Calculations on a Ga atom (bonded to 4 O; 3.97 Å from the defect) at an O vacancy (charge 0; the missing O was bonded to 2 Ga and 1 Zn; nearest metals Ga at 1.2 Å, Ga at 1.5 Å, Zn at 2.7 Å, Ga at 3.5 Å and Zn at 3.6 Å) in amorphous Ga-Zn-O with Ga:Zn = 2:1 with HSE06 on r²SCAN geometries (remark: such values missed their lab check; a learned potential made the glass; includes a lasting rearrangement of the glass) yield a quadrupole coupling C_Q of ⁷¹Ga of -18.7 MHz.

Calculations on a Ga atom (bonded to 4 O; 3.35 Å from the defect) (the higher in coupling of 2 such) at interstitial H (charge -1; as H on metal; nearest metals Ga at 1.8 Å, In at 1.9 Å, Ga at 3.1 Å, Ga at 3.3 Å and Ga at 3.3 Å) in amorphous indium gallium zinc oxide with an atomic ratio of In:Ga:Zn = 1:3:2 with r2SCAN meta-GGA (remark: such values missed their lab check; a learned potential made the glass; usually not the lowest form at this charge; includes a lasting rearrangement of the glass) yield a quadrupole coupling C_Q of ⁷¹Ga of 13.9 MHz and a field-gradient asymmetry η of 0.63.

With r2SCAN meta-GGA, we obtain for a Ga atom (bonded to 4 O; 3.78 Å from the defect) at interstitial H (charge +1; as a hydroxyl; nearest metals In at 2.7 Å, In at 2.8 Å, Zn at 2.8 Å, Zn at 2.8 Å and Ga at 3.1 Å) in amorphous indium gallium zinc oxide with an atomic ratio of In:Ga:Zn = 2:1:3 (remark: such values missed their lab check; a learned potential made the glass; includes a lasting rearrangement of the glass) a quadrupole coupling C_Q of ⁷¹Ga of 19.3 MHz and a field-gradient asymmetry η of 0.27.

With LAK on r²SCAN geometries, we obtain for a Ga atom (bonded to 5 O at 1.91 to 2.05 Å) in amorphous Ga-Zn-O with Ga:Zn = 5:1 (quenched structure 3, no defects) (remark: such values missed their lab check; a learned potential made the glass) a quadrupole coupling C_Q of ⁷¹Ga of 13.6 MHz.

With LAK on r²SCAN geometries, we obtain for a Ga atom (bonded to 5 O; 3.50 Å from the defect) at interstitial H (charge +1; as a hydroxyl; nearest metals Ga at 2.4 Å, Zn at 2.5 Å, Ga at 3.1 Å, Ga at 3.2 Å and Ga at 3.3 Å) in amorphous In-Ga-Zn oxide (In:Ga:Zn = 1:4:1) (remark: such values missed their lab check; a learned potential made the glass; includes a lasting rearrangement of the glass; the sign means little, as η is near 1) a quadrupole coupling C_Q of ⁷¹Ga of -6.7 MHz.

Calculations on a Ga atom (bonded to 4 O at 1.80 to 1.88 Å) (the higher in coupling of 2 such) in amorphous Ga-Zn-O with Ga:Zn = 1:1 (quenched structure 7, no defects) with LAK on r²SCAN geometries (remark: such values missed their lab check; a learned potential made the glass) yield a quadrupole coupling C_Q of ⁷¹Ga of 12.7 MHz.

Calculations on a Ga atom (bonded to 4 O at 1.82 to 1.89 Å) (the 3rd highest in coupling of 3 such) in amorphous In-Ga-Zn oxide (In:Ga:Zn = 1:2:1) (defect-free, quenched sample 6) with r²SCAN with semicore states (remark: such values missed their lab check; a learned potential made the glass) yield a quadrupole coupling C_Q of ⁷¹Ga of -16.4 MHz.

Calculations on a Ga atom (bonded to 5 O at 1.84 to 2.09 Å) in amorphous Ga2O3 (defect-free, quenched sample 6) with r²SCAN with semicore states (remark: such values missed their lab check; a learned potential made the glass) yield a quadrupole coupling C_Q of ⁷¹Ga of 9.8 MHz.

With r2SCAN meta-GGA, we obtain for a Ga atom (with a share of the trapped electrons; neighbours O at 1.87, 1.87 and 1.89 Å; nearest metal Ga at 2.64 Å; 1.59 Å from the defect) at an O vacancy (charge 0; the missing O was bonded to 1 In and 2 Ga; nearest metals Ga at 1.6 Å, Ga at 1.6 Å, In at 2.3 Å, Ga at 3.5 Å and Ga at 3.8 Å) in amorphous In-Ga-Zn oxide (In:Ga:Zn = 2:3:1) (remark: such values missed their lab check; a learned potential made the glass) a quadrupole coupling C_Q of ⁷¹Ga of -6.5 MHz and a field-gradient asymmetry η of 0.44.

Calculations on a Ga atom (bonded to 4 O; 3.94 Å from the defect) at interstitial H (charge -1; as a hydroxyl; nearest metals In at 2.4 Å, Ga at 2.6 Å, In at 2.8 Å, Ga at 3.1 Å and Ga at 3.3 Å) in amorphous In-Ga oxide (In:Ga = 1:1) with LAK on r²SCAN geometries (remark: such values missed their lab check; a learned potential made the glass; metals trap two of the electrons, and in HSE06 such forms are almost never as stable as charge +1) yield a quadrupole coupling C_Q of ⁷¹Ga of 19.0 MHz.

With r2SCAN meta-GGA, we obtain for a Ga atom (bonded to 4 O; 3.31 Å from the defect) at interstitial H (charge +1; as a hydroxyl; nearest metals Ga at 2.4 Å, Ga at 2.5 Å, In at 2.5 Å, Ga at 2.7 Å and Ga at 3.3 Å) in amorphous In-Ga-O with In:Ga = 1:5 (remark: such values missed their lab check; a learned potential made the glass) a quadrupole coupling C_Q of ⁷¹Ga of 16.4 MHz and a field-gradient asymmetry η of 0.35.

With LAK on r²SCAN geometries, we obtain for a Ga atom (bonded to 5 O; to 4 O without the defect; 3.20 Å from the defect) at an O vacancy (charge +2; the missing O was bonded to 2 In, 1 Ga and 1 Zn; nearest metals In at 2.5 Å, Zn at 2.5 Å, In at 2.6 Å, Ga at 3.1 Å and Ga at 3.1 Å) in amorphous In-Ga-Zn oxide (In:Ga:Zn = 3:2:1) (remark: such values missed their lab check; a learned potential made the glass) a quadrupole coupling C_Q of ⁷¹Ga of -18.6 MHz.

Calculations on a Ga atom (bonded to 4 O at 1.81 to 1.86 Å) in amorphous indium gallium zinc oxide with an atomic ratio of In:Ga:Zn = 1:3:6 (quenched structure 8, no defects) with LAK on r²SCAN geometries (remark: such values missed their lab check; a learned potential made the glass) yield a quadrupole coupling C_Q of ⁷¹Ga of 17.4 MHz.

With HSE06 on r²SCAN geometries, we obtain for a Ga atom (bonded to 6 O; 2.57 Å from the defect) at an O vacancy holding two H (charge +2; as one H on metal and a hydroxyl; the missing O was bonded to 2 In and 2 Ga; nearest metals Ga at 1.8 Å, Ga at 1.9 Å, In at 2.7 Å, In at 3.2 Å and Ga at 3.5 Å) in amorphous In-Ga oxide (In:Ga = 2:1) (remark: such values missed their lab check; a learned potential made the glass; includes a lasting rearrangement of the glass) a quadrupole coupling C_Q of ⁷¹Ga of 5.6 MHz.

With HSE06 on r²SCAN geometries, we obtain for a Ga atom (bonded to 4 O; 3.66 Å from the defect) at interstitial H (charge -1; as a hydroxyl; nearest metals Zn at 2.5 Å, Zn at 2.6 Å, In at 2.8 Å, Ga at 2.9 Å and Zn at 3.1 Å) in amorphous InGaZnO4 of low density (5.24 g/cm³) (remark: such values missed their lab check; a learned potential made the glass; the structure isn't a minimum in HSE06; metals trap two of the electrons, and in HSE06 such forms are almost never as stable as charge +1) a quadrupole coupling C_Q of ⁷¹Ga of 22.4 MHz.

Calculations on a Ga atom (bonded to 4 O at 1.84 to 1.87 Å) in amorphous In-Ga-O with In:Ga = 1:2 (quenched structure 5, no defects) with r²SCAN with semicore states (remark: such values missed their lab check; a learned potential made the glass) yield a quadrupole coupling C_Q of ⁷¹Ga of -20.1 MHz.

With r2SCAN meta-GGA, we obtain for a Ga atom (bonded to 4 O; 3.42 Å from the defect) at an O vacancy with one H 2.1 Å away (charge -1; as H on metal; the missing O was bonded to 3 In; the metals nearest to the vacant site are In at 1.8 Å, In at 2.1 Å, In at 2.5 Å, In at 3.7 Å and In at 3.7 Å) in amorphous indium gallium zinc oxide with an atomic ratio of In:Ga:Zn = 3:1:2 (remark: such values missed their lab check; a learned potential made the glass; the structure isn't a minimum in HSE06; it may ionize in a larger cell; metals trap two of the electrons, and in HSE06 such forms are almost never as stable as charge +1; the sign means little, as η is near 1) a quadrupole coupling C_Q of ⁷¹Ga of -13.1 MHz and a field-gradient asymmetry η of 0.97.

With r2SCAN meta-GGA, we obtain for a Ga atom (bonded to 4 O; 3.94 Å from the defect) at an O vacancy (charge +2; the missing O was bonded to 3 In; nearest metals In at 2.3 Å, In at 2.4 Å, In at 2.8 Å, In at 3.6 Å and In at 3.6 Å) in amorphous In-Ga-Zn oxide (In:Ga:Zn = 4:1:1) (remark: such values missed their lab check; a learned potential made the glass; includes a lasting rearrangement of the glass) a quadrupole coupling C_Q of ⁷¹Ga of 16.7 MHz and a field-gradient asymmetry η of 0.67.

With r2SCAN meta-GGA, we obtain for a Ga atom (bonded to 4 O; 3.30 Å from the defect) at an O vacancy with one H 3.4 Å away (charge -1; as H on metal; the missing O was bonded to 1 Ga and 2 Zn; the metals nearest to the vacant site are Zn at 1.6 Å, Zn at 1.7 Å, Zn at 2.1 Å, Zn at 2.2 Å and Zn at 3.3 Å) in amorphous In-Ga-Zn oxide (In:Ga:Zn = 1:1:4) (remark: such values missed their lab check; a learned potential made the glass; it may ionize in a larger cell; metals trap two of the electrons, and in HSE06 such forms are almost never as stable as charge +1; includes a lasting rearrangement of the glass) a quadrupole coupling C_Q of ⁷¹Ga of -7.5 MHz and a field-gradient asymmetry η of 0.45.